| Formula | Symmetry | System | Theory | Remark | Result |
|---|---|---|---|---|---|
| Ge$_2$Sb$_2$O$_5$ | #164 | - | DFT-LDA | doubtful: it includes the strain energy of another functional's geometry | formation energy -0.98 eV per atom |
| C | - | sheet, uniaxial strain of +3% parallel to the shortest primitive vector, no Poisson relaxation | LCBOP (force field) | without LO-TO splitting | highest zone-center phonon 1482 cm⁻¹ |
| CoBi$_2$SnO$_6$ | #146 | - | DFT (PBE) | doubtful: it includes the strain energy of another functional's geometry | formation energy -1.20 eV per atom |
| LiAg$_2$ | #189 | -2.4% [1$\bar{1}$00] uniaxial strain | DFT (PBE) | - | mean transverse strain 0.766 % |
| GeSO$_3$ | #11 | - | DFT (PBEsol) | - | density 3.446 g/cm³; mean distance to the nearest neighbour 1.648 Å; lattice constant a 4.497 Å; lattice constant b 5.228 Å; lattice constant c 6.640 Å; β of the conventional cell 109.5 ° |
| SrCaTi$_2$O$_6$ | #63 | (001) biaxial strain, ε = -1% | LAK | - | calculated band gap 2.65 eV |
| MoVS4 | P-6m2 | at 2 GPa | DFT-LDA | doubtful | volume 15.8 Å³ per atom |
| Si$_3$H | #164 | (0001) biaxial strain, ε = +1% | DFT-LDA | - | energy relative to the unstrained cell 2.116 meV/atom; mean in-plane stress, positive in tension 1.949 GPa |